Relaxed structures from a DFT study of the reaction O-Sn(OMe)3* + H2O → O-Sn(OH)(OMe)2* + MeOH (co-reactant's ligand exchange; following O-H* + Sn(OMe)4 → O-Sn(OMe)3* + MeOH; the grafted Sn is bonded to one O and one OH of the surface) on α-cristobalite SiO2(101) with 4.9 single silanols per nm²

They can include metastable forms, forms that only their symmetry keeps from distorting, and reference structures, such as a clean host or a free molecule. Many lattices were held, and may come from another functional. Learned potentials proposed many of the starting structures, and made any amorphous part.

A slab (2 C, 22 H, 67 O, 32 Si and 1 Sn atoms), relaxed in r2SCAN+rVV10 with the first 40 atoms held:
124
Lattice="12.8567 0 0 -2.0524 12.6918 0 0 0 25" pbc="T T F"
H 7.08 2.814 6
H 3.353 5.987 6
H -0.375 9.16 6
H 8.755 12.333 6
H 1.73 0.184 6.474
H 10.859 3.357 6.474
H 7.132 6.53 6.474
H 3.405 9.703 6.474
O 5.86 1.102 7.332
O 2.133 4.275 7.332
O 11.262 7.448 7.332
O 7.535 10.621 7.332
Si 6.589 2.542 7.355
Si 2.862 5.715 7.355
Si -0.866 8.888 7.355
Si 8.264 12.061 7.355
Si 2.254 0.294 7.843
O 9.266 0.518 7.774
Si 11.383 3.467 7.843
O 5.539 3.691 7.774
Si 7.656 6.64 7.843
O 1.812 6.864 7.774
Si 3.929 9.813 7.843
O 10.942 10.037 7.774
O 0 2.816 7.898
O 9.129 5.989 7.898
O 5.402 9.162 7.898
O 1.675 12.335 7.898
Si 5.232 0.017 8.345
O 2.383 1.84 8.29
Si 1.505 3.19 8.345
O 11.512 5.013 8.29
Si 10.634 6.363 8.345
O 7.785 8.186 8.29
Si 6.907 9.536 8.345
O 4.058 11.358 8.29
O 7.806 2.577 8.414
O 4.078 5.75 8.414
O 0.351 8.923 8.414
O 9.48 12.096 8.414
Si 10.781 11.238 8.85
Si 9.108 1.72 8.851
O 10.409 2.676 8.867
Si 5.377 4.892 8.853
O 6.68 5.848 8.866
Si 1.649 8.065 8.851
O 2.954 9.02 8.868
O -0.772 12.193 8.867
O 5.237 0.656 9.83
O 1.543 3.848 9.814
O 10.639 7.004 9.827
O 6.938 10.161 9.834
O 5.18 4.311 10.347
O 1.437 7.48 10.341
O 10.58 10.659 10.342
O 8.941 1.136 10.353
O 0.11 2.167 11.218
Si 4.584 0.417 11.284
Si 0.879 3.594 11.256
O 9.208 5.364 11.288
Si 9.998 6.779 11.29
O 5.489 8.501 11.275
Si 6.3 9.897 11.287
O 1.783 11.676 11.284
O -0.153 4.789 11.59
O 8.993 7.992 11.646
O 5.283 11.119 11.624
O 3.583 1.618 11.66
Si 9.458 1.372 11.872
Si 5.682 4.515 11.875
Si 1.948 7.665 11.865
Si -1.75 10.868 11.86
O -0.289 10.211 12.048
O 10.921 0.752 12.133
O 7.148 3.874 12.083
O 3.416 7.025 12.054
O 9.549 2.933 12.244
O -1.598 12.436 12.22
O 5.816 6.079 12.253
O 2.097 9.229 12.255
O 5.792 0.436 12.375
Si 12.477 1.119 12.36
O 2.037 3.623 12.38
Si 8.677 4.291 12.385
O 11.181 6.787 12.391
Si 4.946 7.433 12.38
O 7.448 9.941 12.421
Si 1.242 10.599 12.379
Si -0.37 5.905 12.749
Si 5.077 12.306 12.685
O 8.404 0.579 12.832
Si 3.35 2.769 12.791
O 4.641 3.745 12.845
O 0.911 6.894 12.838
Si 8.803 9.12 12.802
O 10.057 10.135 12.841
O -0.138 1.794 13.824
O 1.417 11.226 13.849
O 8.793 4.901 13.882
O 5.193 8.041 13.856
H 0.776 1.768 14.151
O 2.985 2.133 14.23
H 9.678 5.109 14.21
O -0.699 5.178 14.165
O 4.761 11.59 14.17
H -0.383 4.274 14.283
O 8.674 8.485 14.282
H 7.92 7.907 14.442
H 4.512 8.522 14.374
H 5.275 10.795 14.379
H 3.662 1.556 14.664
O 4.894 0.637 15.315
Sn 2.731 11.348 15.284
O 3.676 9.597 15.437
H 6.895 1.138 15.669
H 5.687 2.412 15.934
C 5.889 1.344 16.053
H 3.32 9.151 16.216
H 0.073 12.049 16.935
O 1.902 11.034 17.041
H 5.855 1.097 17.121
C 0.967 11.97 17.565
H 3.455 0.278 17.677
H 0.664 11.612 18.553

A slab (2 C, 22 H, 67 O, 32 Si and 1 Sn atoms), relaxed in r2SCAN+rVV10 with the first 40 atoms held:
124
Lattice="12.8567 0 0 -2.0524 12.6918 0 0 0 25" pbc="T T F"
H 7.08 2.814 6
H 3.353 5.987 6
H -0.375 9.16 6
H 8.755 12.333 6
H 1.73 0.184 6.474
H 10.859 3.357 6.474
H 7.132 6.53 6.474
H 3.405 9.703 6.474
O 5.86 1.102 7.332
O 2.133 4.275 7.332
O 11.262 7.448 7.332
O 7.535 10.621 7.332
Si 6.589 2.542 7.355
Si 2.862 5.715 7.355
Si -0.866 8.888 7.355
Si 8.264 12.061 7.355
Si 2.254 0.294 7.843
O 9.266 0.518 7.774
Si 11.383 3.467 7.843
O 5.539 3.691 7.774
Si 7.656 6.64 7.843
O 1.812 6.864 7.774
Si 3.929 9.813 7.843
O 10.942 10.037 7.774
O 0 2.816 7.898
O 9.129 5.989 7.898
O 5.402 9.162 7.898
O 1.675 12.335 7.898
Si 5.232 0.017 8.345
O 2.383 1.84 8.29
Si 1.505 3.19 8.345
O 11.512 5.013 8.29
Si 10.634 6.363 8.345
O 7.785 8.186 8.29
Si 6.907 9.536 8.345
O 4.058 11.358 8.29
O 7.806 2.577 8.414
O 4.078 5.75 8.414
O 0.351 8.923 8.414
O 9.48 12.096 8.414
Si 10.779 11.238 8.85
Si 9.109 1.72 8.852
O 10.409 2.677 8.867
Si 5.377 4.892 8.855
O 6.681 5.846 8.866
Si 1.65 8.065 8.85
O 2.953 9.021 8.867
O -0.773 12.192 8.866
O 5.234 0.643 9.836
O 1.54 3.854 9.81
O 10.639 7.001 9.829
O 6.948 10.173 9.828
O 1.443 7.48 10.341
O 10.568 10.66 10.34
O 8.944 1.137 10.355
O 5.177 4.315 10.351
O 0.121 2.165 11.215
O 5.501 8.485 11.223
Si 4.585 0.411 11.294
Si 0.88 3.597 11.252
O 9.214 5.356 11.293
Si 10 6.773 11.293
Si 6.304 9.886 11.273
O 1.763 11.683 11.314
O -0.159 4.785 11.588
O 8.993 7.985 11.65
O 5.278 11.096 11.626
O 3.602 1.628 11.666
Si 9.461 1.366 11.875
Si 5.679 4.518 11.88
Si 1.948 7.673 11.865
Si 11.092 10.868 11.859
O -0.311 10.197 12.042
O 10.928 0.758 12.134
O 7.145 3.875 12.083
O 3.421 7.047 12.066
O -1.6 12.434 12.219
O 9.54 2.926 12.256
O 5.817 6.083 12.257
O 2.075 9.235 12.259
O 5.8 0.407 12.379
Si 12.486 1.122 12.362
O 2.044 3.639 12.367
Si 8.674 4.287 12.391
O 11.184 6.785 12.395
Si 4.961 7.447 12.36
O 7.439 9.926 12.418
Si 1.211 10.6 12.398
Si -0.367 5.901 12.748
Si 5.088 12.286 12.686
O 8.414 0.557 12.83
Si 3.347 2.778 12.794
O 0.915 6.888 12.835
Si 8.797 9.113 12.805
O 10.041 10.139 12.842
O 4.639 3.755 12.855
O -0.12 1.801 13.821
O 5.227 8.103 13.812
O 8.786 4.901 13.886
O 1.348 11.206 13.882
H 0.796 1.776 14.145
O 2.956 2.139 14.222
H 9.669 5.109 14.217
O -0.685 5.179 14.17
O 4.804 11.547 14.181
H -0.376 4.272 14.286
O 8.666 8.481 14.285
H 4.523 8.622 14.283
H 5.318 10.733 14.316
H 7.912 7.904 14.446
H 3.619 1.522 14.631
H 1.504 8.635 15.138
O 4.886 0.63 15.156
H 2.846 7.48 15.153
O 3.447 9.447 15.154
Sn 2.771 11.346 15.224
C 2.502 8.442 15.546
H 6.814 1.265 15.645
H 5.498 2.427 15.903
C 5.778 1.374 15.986
H 2.437 8.359 16.637
H 5.703 1.068 17.033
O 2.295 11.336 17.13
H 2.433 10.473 17.535
